the aqueous cleavage of the Ga-O bond of GaCl2(H2O)-OGa(OH)2(H2O) (a cluster model of Ga2O3) by HF with H3O⁺, 3 further explicit waters, etchant at 1 mol/L, its parts already together, a path on which the metal first binds the new group / ωB97M-V/C-PCM//B3LYP-D4 (remark: this method missed its lab check; the change with temperature is unreliable; rough, as its top isn't a saddle; the metal has fewer neighbors than in many solids, so may react far more easily than its film; the metal may hold too few waters; ωB97M-V's barriers on metals are below measured ones; forms with a further bridge, which can be much lower, were left out) / log10 of the Eyring rate per bond in s⁻¹ (80 °C, 1 mol/L of preassociated etchant): 8.8
aqueous cleavage of the Ti-N bond of Ti(OOH)(OH)2-NHTi(OH)3 (a cluster model of titanium nitride in peroxide) by HCl, with 3 extra waters treated explicitly, 1 mol L⁻¹ preassembled etchant, metal first coordinates the incoming group / ωB97M-V/C-PCM//B3LYP-D4 (remark: this method missed its lab check; the change with temperature is unreliable; rough, as its top isn't a saddle; the metal has fewer neighbors than in many solids, so may react far more easily than its film; the metal may hold too few waters; ωB97M-V's barriers on metals are below measured ones; forms with a further bridge, which can be much lower, were left out) / log10 of the Eyring rate per bond in s⁻¹ (80 °C, 1 mol/L of preassociated etchant): 3.3
aqueous HO2⁻ oxidizing the Si-Si bond of the silicon model cluster Si(OH)3-Si(OH)3, multistep oxidation in 1 M etchant with 3 extra explicit solvent waters / r2SCAN-D4/SMD//B3LYP-D4 (remark: this method missed its lab check; the change with temperature is unreliable) / log10 of the Eyring rate per bond in s⁻¹ (80 °C, 1 mol/L of etchant): 9.4
oxidation of Si(SiH3)3-SiH3 (a cluster analogue of silicon) at its Si-Si linkage by H2O2 plus HCl in aqueous media, 3 additional explicit water molecules, 1 M preassociated etchant, single-step oxidation / LC-ωPBE-D3(BJ)/SMD//B3LYP-D4 (remark: this method missed its lab check; the change with temperature is unreliable) / log10 of the Eyring rate per bond in s⁻¹ (80 °C, 1 mol/L of preassociated etchant): -10.1
Si-O bond scission of the OSG cluster model Si(CH3)2(OH)-OSi(OH)3 by aqueous HO2⁻ (the HO2⁻ O-O bond preserved), 3 additional explicit H₂O, etchant at 1 mol L⁻¹, associative reaction path / ωB97M-V/C-PCM//B3LYP-D4 (remark: this method missed its lab check; the change with temperature is unreliable) / log10 of the Eyring rate per bond in s⁻¹ (80 °C, 1 mol/L of etchant): 2.9
the aqueous cleavage of the Ti-N bond of Ti(OOH)(OH)2-NHTi(OH)3 (a cluster model of titanium nitride in peroxide) by water, 3 further explicit waters, in pure water, hydrolysis / r2SCAN-D4/SMD//B3LYP-D4 (remark: this method missed its lab check; the change with temperature is unreliable; the metal has fewer neighbors than in many solids, so may react far more easily than its film; the metal may hold too few waters; ωB97M-V's barriers on metals are below measured ones; forms with a further bridge, which can be much lower, were left out) / log10 of the Eyring rate per bond in s⁻¹ (80 °C, in pure water): 10.5
the aqueous cleavage of the Hf-O bond of HfF3-OSi(OH)3 (a cluster model of a silicate of Hf) by acid hydrolysis with H3O⁺, 3 further explicit waters, etchant at 1 mol/L, hydrolysis / r2SCAN-D4/SMD//B3LYP-D4 (remark: this method missed its lab check; the change with temperature is unreliable; B3LYP-D4 and ωB97M-V disagree, so the saddle may be misplaced; the metal has fewer neighbors than in many solids, so may react far more easily than its film; the metal may hold too few waters; ωB97M-V's barriers on metals are below measured ones; forms with a further bridge, which can be much lower, were left out) / log10 of the Eyring rate per bond in s⁻¹ (80 °C, 1 mol/L of etchant): 10.1 / log10 of the Eyring rate per bond in s⁻¹ (160 °C, 1 mol/L of etchant): 10.6
In–O bond cleavage in In(OH)F(H2O)-OIn(OH)2(H2O) (a cluster model of In2O3) by H2O2 in aqueous solution with the reagent's O–O bond left intact, explicit solvation by 3 further H2O, 1 mol dm⁻³ etchant, mechanism in which the metal first coordinates the new ligand / LC-ωPBE-D3(BJ)/SMD//B3LYP-D4 (remark: this method missed its lab check; the change with temperature is unreliable; the metal has fewer neighbors than in many solids, so may react far more easily than its film; the metal may hold too few waters; ωB97M-V's barriers on metals are below measured ones; forms with a further bridge, which can be much lower, were left out) / log10 of the Eyring rate per bond in s⁻¹ (80 °C, 1 mol/L of etchant): 6.3
the aqueous oxidation of the Si-Si bond of SiH3-SiH3 (a cluster model of silicon) by H2SO5, 3 further explicit waters, etchant at 1 mol/L, its parts already together, one-step oxidation / DLPNO-CCSD(T)/CBS//B3LYP-D4 plus ωB97M-V/SMD solvation (remark: this method missed its lab check; the change with temperature is unreliable; another saddle is lower in this method) / log10 of the Eyring rate per bond in s⁻¹ (80 °C, 1 mol/L of preassociated etchant): -7.9 / log10 of the Eyring rate per bond in s⁻¹ (130 °C, 1 mol/L of preassociated etchant): -6.4
reaction of the F⁻ anion with SiF3–OSi(OH)3 (model compound for SiO2) that cleaves the Si–O linkage in water, associative path, 1 extra explicit water, 1 M etchant / r2SCAN-D4/SMD//B3LYP-D4 (remark: this method missed its lab check; the change with temperature is unreliable; with so few waters the barrier may be far off) / log10 of the Eyring rate per bond in s⁻¹ (80 °C, 1 mol/L of etchant): 3.1
aqueous cleavage of the Si-Si bond of SiF3-SiH2PH2 (a cluster model of phosphorus-doped silicon) by HF, 3 additional explicit H₂O, etchant at 1 mol L⁻¹, associative reaction path / DLPNO-CCSD(T)/CBS//B3LYP-D4 plus ωB97M-V/SMD solvation (remark: this method missed its lab check; the change with temperature is unreliable) / log10 of the Eyring rate per bond in s⁻¹ (80 °C, 1 mol/L of etchant): -6.5
the aqueous cleavage of the Si-O bond of SiF3-OSiH3 (a cluster model of SiO2) by OH⁻, 1 further explicit water, etchant at 1 mol/L, associative path / DLPNO-CCSD(T)/CBS//B3LYP-D4 plus ωB97M-V/SMD solvation (remark: this method missed its lab check; the change with temperature is unreliable; with so few waters the barrier may be far off) / log10 of the Eyring rate per bond in s⁻¹ (80 °C, 1 mol/L of etchant): 0.3
the aqueous cleavage of the Si-N bond of SiF3-NHSiH3 (a cluster model of silicon nitride) by acid hydrolysis with H3O⁺, 4 further explicit waters, etchant at 1 mol/L, associative path / LC-ωPBE-D3(BJ)/SMD//B3LYP-D4 (remark: this method missed its lab check; the change with temperature is unreliable; probably too high, as the hydronium must stay beside the bond; ωB97M-V's Si-N barriers are far below those from measured etch rates) / log10 of the Eyring rate per bond in s⁻¹ (80 °C, 1 mol/L of etchant): 5.5 / log10 of the Eyring rate per bond in s⁻¹ (160 °C, 1 mol/L of etchant): 5.1
cleavage by aqueous HF of the Ta–N bond in a TaO(OH)2-NHTaO(OH)2 cluster modeling the oxidized surface of tantalum nitride, explicit solvation by 3 further H2O, 1 mol dm⁻³ etchant, mechanism in which the metal first coordinates the new ligand / ωB97M-V/C-PCM//B3LYP-D4 (remark: this method missed its lab check; the change with temperature is unreliable; the metal has fewer neighbors than in many solids, so may react far more easily than its film; the metal may hold too few waters; ωB97M-V's barriers on metals are below measured ones; forms with a further bridge, which can be much lower, were left out) / log10 of the Eyring rate per bond in s⁻¹ (80 °C, 1 mol/L of etchant): 2.6
H3O⁺-mediated Sn–O bond hydrolysis in Sn(OH)–OSnOH (SnO cluster model) in aqueous solution, 1 M etchant, +3 explicit H2O, hydrolytic cleavage / PBE0-D3(BJ)/SMD//B3LYP-D4 (remark: this method missed its lab check; the change with temperature is unreliable; rough, as its top isn't a saddle; the metal has fewer neighbors than in many solids, so may react far more easily than its film; the metal may hold too few waters; ωB97M-V's barriers on metals are below measured ones; forms with a further bridge, which can be much lower, were left out) / log10 of the Eyring rate per bond in s⁻¹ (80 °C, 1 mol/L of etchant): 7.1 / log10 of the Eyring rate per bond in s⁻¹ (160 °C, 1 mol/L of etchant): 8.2
water-induced Zr–O bond scission in aqueous Zr(OH)3-OZr(OH)3 (a molecular model of ZrO2), microsolvated by 3 additional waters, hydrolysis in pure water / LC-ωPBE-D3(BJ)/SMD//B3LYP-D4 (remark: this method missed its lab check; the change with temperature is unreliable; the metal has fewer neighbors than in many solids, so may react far more easily than its film; the metal may hold too few waters; ωB97M-V's barriers on metals are below measured ones; forms with a further bridge, which can be much lower, were left out) / log10 of the Eyring rate per bond in s⁻¹ (80 °C, in pure water): 5.0 / log10 of the Eyring rate per bond in s⁻¹ (160 °C, in pure water): 6.3